CaMnF3 (Pm-3m, cubic) by r2SCAN+U -> crystallographic density Dx 2.94 g/cm^3, ΔE vs. competing phases 601 meV atom⁻¹
TlBa2NbO6 (Fm-3m, cubic) by GGA-PBE -> net magnetic moment μ 0.00 μ_B/atom
FeHf(BO3)2 (P-1, triclinic) by GGA-PBE -> crystallographic density Dx 5.68 g/cm^3, ΔE vs. competing phases 62 meV atom⁻¹, cohesive energy per atom 6.64 eV per atom
LaGa2Sn2 (P4/nmm, tetragonal) by GGA-PBE -> E_form -0.27 eV per atom
Cs4PdSn4 (I222, orthorhombic) by r²SCAN -> volume 44.7 Å³/atom
KScS2 (R-3m, rhombohedral), start: r²SCAN by G0W0@r2SCAN -> minimum direct gap from r²SCAN-based G₀W₀ 4.42 eV, lowest direct bandgap relative to the fundamental bandgap (one-shot GW from r2SCAN) 0.91 eV
Na3WN3 (Cmc21, orthorhombic) by r²SCAN -> net magnetic moment μ 0.00 μ_B/atom
NaMo3O6 (P21/m) by r2SCAN+rVV10 -> volume 12.5 Å³/atom